Calculated properties

optB88-vdW//rev-vdW-DF2 run on surface reaction C2H2* + O* ⟶ CHC* + OH* on the Ru(0001) slab (remark: the same calculation in rev-vdW-DF2 missed its lab check) finished: reaction barrier referenced to the separately adsorbed reactants = 1.88 eV
LAK on r²SCAN geometries run on amorphous InGaZnO4 of low density (5.24 g/cm³), O atom (bonded to 1 In and 2 Ga at 1.83 to 2.17 Å), defect-free, quenched sample 3 (remark: such values missed their lab check; a learned potential made the glass; the sign means little, as η is near 1) finished: ¹⁷O quadrupole coupling constant (C_Q) = 4.63 MHz
CCSD(T)//PBE0-D3(BJ) run on gas-phase reaction SnMe2(OMe)2 → SnMe(OMe)2 + Me finished: enthalpy of bond dissociation at 298 K = 289.0 kJ/mol
rev-vdW-DF2 on r²SCAN+rVV10 geometries run on Al2SiO5 glass, one Ar atom, at the minimum-energy site of one simulation cell, centre 2.46 Å from the closest atom of the guest-free glass, closest contact Ar···O = 2.73 Å (remark: not checked against measurements; a learned potential made the glass) finished: E_sol (vs. free gas, < 0 if bound) = 0.40 eV
r²SCAN with HSE06 band edges run on sapphire (Al2O3), sulfur at the oxygen position (S(O)), best-case growth conditions for incorporation, μ_S = 0 eV and μ_O = -3.44 eV with the elemental standard states as zero (remark: not checked against measurements) finished: defect formation energy at the valence band maximum (q = +2) = -0.06 eV, defect formation energy at the valence band maximum (q = +1) = 1.59 eV, defect formation energy at the valence band maximum (q = 0) = 3.59 eV, defect formation energy at mid-gap = 3.59 eV
ωB97M-V//r²SCAN+rVV10 run on ScF3 in its bulk form (space group Pm-3m), etch reaction ScF3(s) + 2 PMe3(g) → ScF3(PMe3)2(g) (remark: only r2SCAN+rVV10 has a lab check's verdict) finished: energy change of the overall reaction per etched atom = 1.68 eV
DFT (r2SCAN) run on amorphous InGaZnO_x (In/Ga/Zn molar ratio 2/1/2), In atom (bonded to 5 O; 2.50 Å from the defect) at interstitial H (charge +1; as a hydroxyl; nearest metals Zn at 2.4 Å, In at 2.5 Å, Ga at 2.5 Å, Ga at 2.5 Å and Zn at 2.6 Å) (remark: such values missed their lab check, which had only other elements; a learned potential made the glass) finished: QCC C_Q for In-115 = 337 MHz, quadrupolar asymmetry parameter ηQ = 0.33
HSE06 + Boltzmann transport with a constant mean free path run on tetragonal Pd5InAs (space group P4/mmm), r2SCAN-relaxed structure (remark: not checked against measurements) finished: transverse ordinary magnetoresistance Δρ/ρ0 (three-axis mean, B × mean free path = 100 T·nm) = 1.3 %, transverse ordinary magnetoresistance Δρ/ρ0 (three-axis mean, B × mean free path = 1000 T·nm) = 40 %, orbital Δρ/ρ (B ∥ I, three-axis average, Bℓ = 100 T nm) = 0.29 %, orbital Δρ/ρ (B ∥ I, three-axis average, Bℓ = 1000 T nm) = 10 %
PBE0-D3(BJ)//ωB97X-D3(BJ) run on gas-phase dissociative ionization e⁻ + AlMe2(SMe) → AlMe2 + SMe⁺ + 2 e⁻ (remark: not checked against measurements) finished: thermodynamic threshold energy at 0 K = 12.92 eV
r²SCAN+rVV10 run on a-Si3N4 with 4.3 NH2/nm² and 4.3 NH/nm², bis(ethylcyclopentadienyl)ruthenium adsorbed on a full inhibitor layer of butanal (bound by butanal → C4H8O*; 0.9 per nm²), 1.16 nm² of surface per supercell (remark: one patch of a glass that a learned potential made; the slab has a lower form) finished: shortest distance from the molecule's Ru to the surface's H = 2.97 Å, height of the precursor Ru atom above the topmost heavy atom of the undisturbed layer = -1.7 Å, sum of the Bader net atomic charges over the adsorbed molecule = 0.01 e
r²SCAN+rVV10 run on amorphous Ta2O5 surface with an OH density of 4.7 nm⁻², reaction HfCp(NMe2)3 → Hf(C5H5)(NMe2)2* + NMe2* (HfCp(NMe2)3 = (cyclopentadienyl)tris(dimethylamido)hafnium), 1.27 nm² of surface per supercell (remark: one patch of a glass that a learned potential made; the slab has a lower form) finished: r(Hf–O) for the bond formed, product structure = 2.06 Å, r(N–Ta) for the bond formed, product structure = 1.98 Å
DFT (r2SCAN) run on Al (space group Fm-3m), free-standing 1.15 nm thick (111) film, 5 atomic layers, with 7.3 F atoms/nm² adsorbed in an ordered layer on the top face, 300 K, current along [10-1], by projection on atomic spheres finished: ballistic conductance fraction on the F adatoms = 3.8 %, G_layer/G_total (ballistic, layer 1 from the top) = 19.1 %, G_layer/G_total (ballistic, layer 2 from the top) = 19.0 %, G_layer/G_total (ballistic, layer 3 from the top) = 19.2 %, G_layer/G_total (ballistic, layer 4 from the top) = 18.2 %, G_layer/G_total (ballistic, layer 5 from the top) = 20.8 %
LAK on r²SCAN geometries run on amorphous InGaZnO_x (In/Ga/Zn molar ratio 1/3/6), Ga atom (bonded to 4 O; 3.89 Å from the defect) at interstitial H (charge -1; as a hydroxyl; nearest metals Zn at 2.3 Å, Zn at 2.4 Å, Ga at 2.4 Å, Zn at 2.7 Å and Zn at 2.9 Å) (remark: such values missed their lab check; a learned potential made the glass; metals trap two of the electrons, and in HSE06 such forms are almost never as stable as charge +1) finished: nuclear quadrupole coupling constant C_Q of ⁷¹Ga = 23.5 MHz
PBEsol on rescaled r²SCAN geometries run on cubic NiAl (space group Pm-3m), freestanding 1.07-nm-thick (111)-oriented thin film, 13 atomic layers, Al-terminated on both sides, ordered F adlayer of 7.1 atoms/nm² on the top surface, T = 300 K, transport along [10-1] (remark: not checked against measurements) finished: G_ball/W = 9.46 G₀/nm, ballistic conductance normalised to cross-sectional area = 0.682 ×10¹⁵ S/m², ballistic conductance per unit area normalised by its bulk value = 0.661, conductivity relative to bulk at the same constant relaxation time = 0.536, ballistic conductance ratio G/G_clean (same crystallographic direction) = 0.998
PBEsol on HSE06 geometries run on non-crystalline HfO2 layer over a non-crystalline Al2O3 underlayer, mean line of the regular O atoms inside the amorphous Al2O3 in a stack (remark: one small model of the interface) finished: standard deviation of per-atom O 1s shifts in the initial-state approximation = 0.45 eV
rev-vdW-DF2//r²SCAN+rVV10 run on N-covered RuAl(110) at a coverage of 8.0 N atoms/nm², starting from the clean surface, removal of one surface atom as Ru(g), periodic surface cell, 1.00 nm² in area (remark: not checked against measurements; an upper bound; r2SCAN+rVV10's magnetism here may be an artefact; this coverage is unstable against its neighbours, or a lower structure was missed) finished: ΔE_rem (minimum over sites found, any ligands supplied by the surface) = 7.82 eV
ωB97M-V//ωB97X-D3(BJ) run on electron-induced ion-pair dissociation of gaseous Mo(CO)(PH3) into CO⁺ and Mo(PH3)⁻ (remark: not checked against measurements; a ground state's spin is unsure; the neutral has a lower form) finished: thermodynamic threshold energy at 0 K = 15.00 eV
PBE0-D3(BJ)//ωB97X-D3(BJ) run on reaction Rh(O)H2(g) + e⁻ → Rh(O)H(g) + H⁻(g) (remark: not checked against measurements) finished: thermodynamic threshold energy at 0 K = 1.81 eV
r²SCAN-D4//ωB97X-D3(BJ) run on gaseous Mo(EtCp), name: (ethylcyclopentadienyl)molybdenum (remark: not checked against measurements) finished: adiabatic ionisation potential (AIP) for forming the rearranged cation = 5.68 eV, vertical EA = 0.87 eV, adiabatic electron affinity = 1.05 eV, vertical detachment energy (VDE) of the anion = 1.19 eV
r²SCAN+rVV10//rev-vdW-DF2 run on CHCHCCO* fragmentation step giving CHCHC* + CO* on an Ir(111) slab (remark: not checked against measurements) finished: reaction energy for separately adsorbed reactants and products = -1.10 eV
r²SCAN+rVV10 run on TiCl4 adsorbed on hydroxylated monoclinic HfO2(-111), with 2.3 terminal OH, 2.3 bridging OH and 2.3 H2O per nm², coverage 0.76 per nm², intact (remark: partly dissociated, with a bond stretched by over 18%; a bond of the surface opens) finished: shortest Cl-Hf bond length between adsorbate and surface = 2.68 Å, shortest Ti-O bond length between adsorbate and surface = 1.69 Å, closest H···Cl hydrogen-bonding contact, surface O-H as donor = 2.19 Å, largest change in d(Ti–Cl) from the free to the adsorbed molecule = 0.478 Å
ωB97X-V run on WF6 + HCOOH → W(HCOO)F5 + HF TS (protolysis, gas phase), singlet pathway finished: bond-breaking W···F distance = 2.71 Å, Mayer bond order for the W-F bond being cleaved = 0.17, bond-breaking H···O distance = 1.61 Å, Mayer bond order for the H-O bond being cleaved = 0.13, d(W–O) of the forming bond = 1.93 Å, Mayer bond order of the forming W-O bond = 0.96
DFT (r2SCAN) run on C49 TiSi2 (space group Cmcm) (remark: not checked against measurements) finished: Ti p-orbital share of the PDOS at EF = 1 %, Ti d-orbital share of the PDOS at EF = 72 %, Si s-orbital share of the PDOS at EF = 3 %, Si p-orbital share of the PDOS at EF = 21 %, Si d-orbital share of the PDOS at EF = 4 %
r²SCAN+rVV10 run on Zn/Ti co-doped zinc-blende AlN (8.33% Zn and 8.33% Ti, as fractions of cation sites), relaxed lattice parameters and positions (zero stress), one Al40Zn4Ti4N48 SQS, no configurational averaging finished: mean Bader charge on Al atoms = 2.49 e, mean Bader charge on Ti atoms = 2.03 e, mean Bader charge on Zn atoms = 1.07 e, mean Bader charge on N atoms = -2.33 e
B2GP-PLYP-D3(BJ)//ωB97X-D3(BJ) run on SnF(OH)2⁺ + OH⁻ channel in the electron-impact ion-pair dissociation of gas-phase SnF(OH)3 (remark: not checked against measurements) finished: thermodynamic threshold energy at 0 K = 10.63 eV
HSE06-D3(BJ)//r²SCAN+rVV10 run on (100)-oriented Si0.5Ge0.5 with a 2×1 surface whose dimer atoms each carry one Cl, etch step (*Ge)2(*SiCl)GeCl + HCl(g) → (*Ge)2GeCl2 + *SiHCl (HCl breaking the Ge-Si dimer bond), scission of the 2.47 Å bond at the Ge center initially coordinated by one Cl (2.16 Å), two Ge (2.44, 2.45 Å) and one Si (2.47 Å), 1.22 nm² cell (remark: not checked against measurements; one random arrangement of the alloy) finished: reactant adsorption energy (negative if bound) = -0.18 eV, energy of reaction (infinitely separated reactants to product) = 0.09 eV
hybrid DFT (HSE06) run on amorphous In2O3 with one O atom replaced by N, at an O site with original In–O bond lengths of 2.09, 2.14 and 2.17 Å (remark: a learned potential made the glass; not checked against measurements, and a related check on crystals missed; one site in one model) finished: transition level (+1/-1) above Ev = 2.13 eV
r²SCAN with semicore states run on a-InZnO (In:Zn = 1:1), Zn atom (bonded to 4 O at 1.97 to 2.02 Å), no defects, quench #2 (remark: such values missed their lab check; a learned potential made the glass; the sign means little, as η is near 1) finished: ⁶⁷Zn quadrupolar coupling constant C_Q = 21.7 MHz
r²SCAN+rVV10 run on adsorbate-free Si(100) with buckled Si-Si dimers in a p(2×2) arrangement, O atom (bonded to H and C) of intact adsorbed acetic acid, surface concentration Γ = 0.85 nm⁻² finished: bond distance R(O–H) = 0.97 Å, bond distance R(O–C) = 1.39 Å, z coordinate relative to the highest non-hydrogen atom of the slab without adsorbate = 2.1 Å
hybrid DFT (HSE06) run on Au_ad on the Se-terminated surface of free-standing monolayer MoSSe (Janus 2H) (remark: such sites, shapes and spins missed their lab check) finished: total magnetic moment (spin only) in charge state +1 = 0.0 μB, nearest-neighbor Au–Se distance in charge state +1 = 2.71 Å, vertical height of Au above the outermost atomic layer of the monolayer, charge state +1 = 1.97 Å, Bader partial charge on the Au atom, cell charge +1 = 0.27 e, total magnetic moment (spin only) in charge state 0 = 1 μB, nearest-neighbor Au–Se distance in charge state 0 = 2.85 Å
optB88-vdW//r²SCAN+rVV10 run on bare W(110), reaction EtI → C2H5* + I* (EtI = iodoethane), 1.13 nm² cell (remark: not checked against measurements) finished: E(adsorbed products) − E(separated reactants) = -3.10 eV
RPBE//PBE0-D3(BJ) run on gas-phase reaction HCHO → CO + H2 (remark: the same calculation in ωB97M-V missed its lab check on main-group barriers) finished: activation enthalpy at 298 K (one step) = 307.4 kJ/mol